Computed values

The reaction O-H* + (O)2Hf(NEtMe)2* → (O)3Hf(NEtMe)* + HNEtMe (later ligand exchange; following O-H* + Hf(NEtMe)4 → O-Hf(NEtMe)3* + HNEtMe and then O-H* + O-Hf(NEtMe)3* → (O)2Hf(NEtMe)2* + HNEtMe; the grafted Hf is bonded to three O of the surface) on m-HfO₂(1̄11) surface with mixed hydroxylation, 2.3 bridging and 2.3 terminal OH per nm² (surface cell area 1.31 nm²) was studied in r2SCAN+rVV10, where its transition-state interatomic distance of the H–N bond made in the reaction equals 1.31 Å, its TS bond length of the O–H bond that is cleaved equals 1.23 Å, its TS bond length of the Hf–N bond that is cleaved equals 2.20 Å and its lower bound on the size of the imaginary frequency along the reaction coordinate at the TS equals 1202 cm^-1.

Within RPBE//rev-vdW-DF2, dissociation of adsorbed CH₃CH₂CH₂ into CH₃CHCH₂* and H* on Si-terminated C54 TiSi₂(111) (remark: not checked against measurements) is found to have a ΔrE for separately adsorbed species of 0.69 eV.

Within r2SCAN-D4//PBE0-D3(BJ), the gas-phase reaction Si(OH)(OMe)3 → Si(OMe)3 + OH (remark: not checked against measurements) is found to have a DH_298 (bond dissociation enthalpy) of 548.5 kJ/mol.

Within binary-encounter-Bethe (BEB) theory on Hartree-Fock orbitals with an ωB97M-V threshold, gaseous IrMe(CO)3 (name: tricarbonyl(methyl)iridium) (remark: not checked against measurements; Hartree-Fock's electronic state may differ from DFT's) is found to have a total electron ionization (EI) cross-section maximum of 16.3 Å² and a peak position of the electron-impact ionization cross section of 85 eV.

Ru hopping between interstitial positions in vanadium nitride (VN) (P6̄m2) was studied in RPBE on r2SCAN geometries (remark: not checked against measurements), where its E_int − E_min, with E_int for the true interstitial and E_min for the lowest-energy form, on a host site equals 0.72 eV.

A Zn atom (neighbours O at 1.93, 1.98, 2.01 and 2.33 Å; nearest metal Zn at 2.73 Å; 3.74 Å from the defect) at an O vacancy (charge +1; the missing O was bonded to 2 Ga and 1 Zn; nearest metals Ga at 1.7 Å, Zn at 2.6 Å, Zn at 3.1 Å, Ga at 3.2 Å and Zn at 3.5 Å) in amorphous In-Ga-Zn oxide (In:Ga:Zn = 1:3:6) was studied in HSE06 on r2SCAN geometries (remark: not checked against measurements; a learned potential made the glass; the isotropic part lacks core polarization; this form is never the stable one in HSE06), where its a_iso(⁶⁷Zn) equals 12.0 MHz, its principal ⁶⁷Zn hyperfine coupling constant of smallest magnitude equals 11.8 MHz, its intermediate-magnitude ⁶⁷Zn A-tensor principal component equals 11.9 MHz and its zinc-67 principal hyperfine parameter A of largest magnitude equals 12.2 MHz.

Within PBEsol, wurtzite ZnO with Be on 33.3% of the cation sites (stress-free, one quasi-random Zn32Be16O48 cell, lowest unconstrained path found for polarization reversal in 48 formula units) (remark: not checked against measurements) is found to have a ferroelectric switching barrier of 51.7 meV per formula unit.

the elementary step HCOOH* → HCO* + OH* on Mo(110) at an Br precoverage of 5.3 nm⁻² (1.12 nm² surface supercell) was studied in harmonic transition-state theory on RPBE//rev-vdW-DF2 (remark: the layer rearranges into a higher form than its reference, and a lower one may exist; the reactant is unbound in this method, so this means little), where its log10 of the rate constant of the forward reaction in s⁻¹ at 200 °C equals 10.4, its log10 of the rate constant of the forward reaction in s⁻¹ at 300 °C equals 10.9 and its log10 of the rate constant of the forward reaction in s⁻¹ at 400 °C equals 11.2.